Calculated properties

| Compound | Space group | System | Theory | Remark | Result |
|---|---|---|---|---|---|
| reaction of adsorbed Al(N(CH3)2)3 with adsorbed CuI to Al(N(CH3)2)3I* + Cu* on η2 phase CuAl(001), Al/Cu-terminated, axes b < c < a | - | - | harmonic transition-state theory on optB88-vdW//rev-vdW-DF2 | the same calculation in rev-vdW-DF2 missed its lab check on barriers; the barrier may be too low, as DFT didn't follow the whole path | log10 of the forward rate constant in site⁻¹ s⁻¹ at 200 °C and unit coverages -0.6; log10 of the forward rate constant in site⁻¹ s⁻¹ at 300 °C and unit coverages 1.6; log10 of the forward rate constant in site⁻¹ s⁻¹ at 400 °C and unit coverages 3.1; log10 of the backward rate constant in site⁻¹ s⁻¹ at 300 °C and unit coverages 6.7 |
| gaseous InEt2(hmds) | - | name: (bis(trimethylsilyl)amido)diethylindium (INCA-1) | binary-encounter-Bethe (BEB) theory on G0W0 levels//ωB97X-D3(BJ) | not checked against measurements | electron-impact ionisation rate coefficient for Maxwellian electrons at kT = 2 eV 1.3e-15 m³/s; electron-impact ionisation rate coefficient for Maxwellian electrons at kT = 3 eV 1e-14 m³/s; electron-impact ionisation rate coefficient for Maxwellian electrons at kT = 5 eV 6.5e-14 m³/s; electron-impact ionisation rate coefficient for Maxwellian electrons at kT = 10 eV 3.3e-13 m³/s |
| vacancy of oxygen at the 180-degree domain wall on (010) in polar orthorhombic (Pca21) HfO2 | - | with the tetragonal pattern kept and the polar layers in register, at +1% biaxial strain across the polar axis, charge +2, defect at (0.25, 0.75, 0.25) of the non-polar parent's cell, 3-fold O site, one defect per 53 Å² of wall, wall moving with oxygen staying in its cation tetrahedron | LDA on r2SCAN+rVV10 geometries | not checked against measurements; the wall slides freely from some places; uncorrected for its images' field, which can attract the wall | highest overall energy barrier for domain-wall motion past the defect in the easier direction 0.824 eV; overall barrier to wall passage through the defect, higher-barrier direction 0.840 eV |
| wurtzite aluminum nitride | P63mc | carbon–vacancy complex (C(N)–V(Al)), net spin 1 μB at charge -1 and 0 μB at charge -2 | DD-r2SCAN | one charge is never the lowest (negative U) | (−/2−) defect level above the top of the valence band 2.98 eV; (−/2−) defect level below the bottom of the conduction band 3.66 eV |
| H2(ads) + I(ads) → HI(ads) + H(ads) on Hf/N-terminated HfN(100) | - | - | harmonic transition-state theory on RPBE//rev-vdW-DF2 | freeing the products takes more than this barrier; the path's real top is probably higher; only an estimate, as no saddle converged; a reactant or product has no intact minimum | log10 of the forward rate constant in site⁻¹ s⁻¹ at 200 °C and unit coverages -8.1; log10 of the forward rate constant in site⁻¹ s⁻¹ at 300 °C and unit coverages -4.7; log10 of the forward rate constant in site⁻¹ s⁻¹ at 400 °C and unit coverages -2.3 |
| a-In–Ga–Zn–O with cation ratio In:Ga:Zn = 2:1:1 | - | O atom (bonded to 3 In; 3.33 Å from the defect) at two interstitial H from a split H2 (charge 0; as one H on metal and a hydroxyl; the metals nearest to either H are In at 1.7 Å, Zn at 2.5 Å, Ga at 2.6 Å, In at 2.6 Å and Ga at 3.0 Å) | HSE06 on r2SCAN geometries | such values missed their lab check; a learned potential made the glass; the structure isn't a minimum in HSE06 | NQCC C_Q for ¹⁷O 5.47 MHz |
| atomic I adsorbed on Ru/Si-terminated CsCl-type RuSi(110) precovered with 3.1 PF3 per nm² | - | 0.97 nm² cell | r2SCAN+rVV10//rev-vdW-DF2 | the same calculation in rev-vdW-DF2 missed its lab check on clean surfaces | adsorption energy E_ads (negative = bound) -2.67 eV; shift in adsorption energy vs. the clean surface (positive if weaker) 0.11 eV |
| interstitial Ga near the interface of amorphous Al2O3 on amorphous InGa3Zn2O8 | - | 1.3 Å into the amorphous InGa3Zn2O8 from interface 1, bonded to 4 O at charge +3, bonded to 1 Ga + 3 O at charge +1, Fermi level at the VBM of amorphous InGa3Zn2O8, against α-Ga | HISS | one site in one model; includes a wider rearrangement of the stack; the defect moves or rebonds away from this site; not converged with the cell's size; an unsure charge correction; a hybrid's energy for a metal is a doubtful reference; not checked against measurements | ΔHf (q = +3) -11.77 eV; ΔHf (q = +2) -6.56 eV; ΔHf (q = +1) -3.73 eV |
| thermal ALD of IrAl on Al/Ir-terminated IrAl(110) from Ir(acac)(CO)2, then Al(N(CH3)2)3, then H2 | - | doses: 10 Pa for 2 s then 100 Pa for 10 s then 100 Pa for 10 s, with 5 s purges, acac: acetylacetonate | a mean-field microkinetic model on r2SCAN+rVV10//rev-vdW-DF2 (worse than guessing on published processes) | this model missed its lab check; growth from the precursor alone may be false; the model has no sink for the precursor's carbon, so any that stays limits growth; no growth of IrAl, with solid Al2O3 favoured; that may be false, as this functional puts deposition too far uphill; not yet steady; deposition starts late, within 200 more cycles | net Al GPC at 300 °C 0.056 atoms/nm² |
| bixbyite yttrium oxide | - | copper dopant on an yttrium site, on the Y site with 6 O neighbours at a mean 2.28 Å, net spin 1 μB at charge +1 and 2 μB at charge 0, in a metastable form at charge 0 | HISS | such values missed their lab check | emission linewidth at 0 K for electron capture by the +1 charge state 0.64 eV |
| reaction Al(CH3)2(Cp)* → Al(CH3)2* + (Cp)* on Al-terminated NiAl(100) | - | - | harmonic transition-state theory on r2SCAN+rVV10//rev-vdW-DF2 | the same calculation in rev-vdW-DF2 missed its lab check on barriers; an adsorbate's ring lies on the surface, and has nearly left its metal; no saddle was found on the path | log₁₀ of the forward rate constant kf (s⁻¹) at 200 °C 13.0; log₁₀ of the forward rate constant kf (s⁻¹) at 300 °C 13.1; log₁₀ of the forward rate constant kf (s⁻¹) at 400 °C 13.1 |
| aqueous-solution reaction H2O2 + Si(OH)3(Ge(SiH3)3) ⇌ H2O + Si(OH)3(OGe(SiH3)3), read left to right | - | undissociated molecules at 1 mol/L in pure water, no explicit solvent | r2SCAN-D4/SMD//B3LYP-D4 | checked against only a few measurements | G(products) − G(reactants) at 25 °C -432.4 kJ mol⁻¹ |
| In-Ga-O in the amorphous phase (In:Ga at. ratio 2:1) | - | O atom (bonded to 3 In; 2.62 Å from the defect) at an O vacancy with one H 4.3 Å away (charge -1; as H on metal; the missing O was bonded to 2 In and 1 Ga; the metals nearest to the vacant site are In at 1.8 Å, In at 2.0 Å, In at 2.2 Å, In at 2.3 Å and In at 3.8 Å) | r2SCAN | such values missed their lab check; a learned potential made the glass; it may ionize in a larger cell; metals trap two of the electrons, and in HSE06 such forms are almost never as stable as charge +1 | NQCC C_Q for ¹⁷O 4.69 MHz; asymmetry parameter of the nuclear quadrupole interaction 0.63 |
| encounter complex of WBr5 and SiF2 preceding the gas-phase insertion that yields W(SiBrF2)Br4 | - | doublet | ωB97X-D3(BJ) | - | entropy change from the isolated reactants at 298 K and 1 bar -168.4 J/(mol K); length of the additional W-F bond between the two reactants 2.22 Å; W–F Mayer BO (additional inter-reactant bond) 0.28; Hirshfeld group charge Q of the atoms originating from the first reactant 0.08 e; net spin population on the first reactant fragment 0.97 |
| uncoated RuAl(110) substrate | - | ordered monolayer of the thiol C12H10S (R-SH → RS* + ½ H2, R = biphenyl-4-yl), 3.99 molecules per nm², 2 per cell | rev-vdW-DF2 | r2SCAN+rVV10's magnetism here may be an artefact | mean count of surface attachment bonds 2.5 per molecule; average S–Ru bond length (molecule–surface) 2.31 Å; d(S_mol–Al_surf) 2.70 Å |
| Ga-As bond breaking by OH⁻(aq) in GaAs modeled as a GaCl2(H2O)-AsH2 cluster | - | 3 further explicit waters, etchant at 1 mol/L, hydrolysis | LC-ωPBE-D3(BJ)/SMD//B3LYP-D4 | this method missed its lab check; includes the metal's uptake of water; the metal may hold too few waters | relative Gibbs free energy of TS1 (Ga-O bond making, Ga-As bond breaking, 25 °C, separated reactants = 0) 48.7 kJ mol⁻¹; Gibbs energy of the intermediate relative to the separated reactants, with the bond broken and no new group other than water on the metal, 25 °C 28.0 kJ mol⁻¹ |